Calculated properties

formula  symmetry  system  functional  remark  result
Ga/La co-substituted wurtzite AlN with cation-site fractions of 8.33% Ga and 8.33% La  -  0 GPa, one Al40Ga4La4N48 quasirandom supercell, lowest of the unconstrained ferroelectric switching paths found, 48 formula units  r2SCAN meta-GGA  not checked against measurements  polarisation switching barrier 64.1 meV per formula unit
O interstitial in amorphous InGaZnO4  -  at a site where it rests at charge 0 as a peroxide ion, with O bonded to Ga at 2.00 Å, Zn at 2.28 Å, and O bonded to Ga at 1.93 Å, Zn at 2.14 Å, In at 2.43 Å  DD-PBE0  a learned potential made the glass; not checked against measurements, and a related check on crystals missed; a single hole may be bound too weakly; one site in one model  (0/1-) level's depth below the conduction band minimum 1.18 eV; (1-/2-) level's depth below the conduction band minimum 1.63 eV; (0/1-) level relative to the valence band maximum 2.12 eV; (1-/2-) level relative to the valence band maximum 1.67 eV
GaN  -  (Fe_Ga + N_i) complex, charge 0, spin 2, about Cs symmetry, nucleus: Ga with 4 N at 1.94 to 1.96 Å, 3.18 Å from the atom with the most spin  PBEsol on HSE06 geometries  -  CQ(⁶⁹Ga) -6.26 MHz; spin-up minus spin-down electron count in the atom's Voronoi cell 0.002 electrons
cubic HfC  Fm-3m, No. 225  rhodium diffusing by the vacancy mechanism, substitutional on the Hf site, paired with V_Hf  r2SCAN meta-GGA  not checked against measurements  solute–vacancy binding enthalpy at 0 K (positive when the pair is bound) 1.35 eV
alpha-Al2O3  -  N_i, μ_tot(q = +2) = 1 μB, μ_tot(q = +1) = 2 μB  HISS  the same atoms are lower as another defect; a lower electronic state was found; such values missed their lab check  energy released on relaxing charge state +2 from the equilibrium geometry of charge state +1 to its own 2.96 eV; energy released on relaxing charge state +1 from the equilibrium geometry of charge state +2 to its own 6.16 eV
amorphous In-Ga-Zn oxide (In:Ga:Zn = 3:2:1)  -  Ga atom (neighbours O at 1.83, 1.84, 2.06 and 2.30 Å; H at 1.59 Å; nearest metal Zn at 3.00 Å; 1.59 Å from the defect) at an O vacancy holding one H (charge -1; as H on metal; the missing O was bonded to 2 In and 2 Ga; nearest metals Ga at 1.6 Å, In at 2.1 Å, Ga at 2.2 Å, In at 2.8 Å and Zn at 3.4 Å)  LAK ΔSCF on r2SCAN geometries  not checked against measurements; a learned potential made the glass; it may ionize in a larger cell; metals trap two of the electrons, and in HSE06 such forms are almost never as stable as charge +1; without the cell's charged background, about 0.2 eV higher per unit of positive charge  core-electron binding energy shift ΔCEBE of Ga 2p from the Ga mean in the defect-free film -0.46 eV
orthorhombic NiAl3  Pnma, No. 62  cementite structure with lattice parameters c < a < b, shear on the (010) plane in the [001] direction, remaining stresses relaxed to zero  DFT (PBEsol)  -  true shear stress at a shear strain of 1.4% 1.23 GPa; true shear stress at a shear strain of 3.5% 3.04 GPa; true shear stress at a shear strain of 7% 5.66 GPa; true shear stress at a shear strain of 10.5% 7.41 GPa; true shear stress at a shear strain of 14% 8.75 GPa; true shear stress at a shear strain of 15.8% 9.12 GPa
C  Fd-3m  Si on C's site next to a vacancy of C, charge 0, spin 1, about D3d symmetry, nucleus: C with 4 C at 1.54 to 1.56 Å, 1.54 Å from the atom with the most spin, mean of 6 alike  HSE06 hybrid DFT  -  isotropic ¹³C hyperfine coupling constant -4.01 MHz; ¹³C anisotropic hyperfine parameter b (A∥ = a + 2b) 0.47 MHz; spin-up minus spin-down electron count in the atom's Voronoi cell -0.001 electrons; s-projected spin magnetization within the atom's PAW sphere -0.001 electrons; PAW-sphere p spin population of the atom -0.002 electrons